Task: estimate the r2SCAN result for LuMnB2 (Pnma).
Answer: energy of formation -0.54 eV per atom

Task: estimate the r2SCAN result for Tb2InGe2 (P4/mbm) (remark: 4f moments left out).
Answer: net moment 0.00 μB per atom